DFT results

ordered Ba₀.₅Sr₀.₅Hf₀.₅Ti₀.₅O₃ (Pmmm, #47) / PBEsol (remark: doubtful: the cell and its end members may not have kept one structure) / excess enthalpy over a mechanical mixture of P4/mmm BaSrTi₂O₆ and P4/mmm BaSrHf₂O₆ 10.97 meV/atom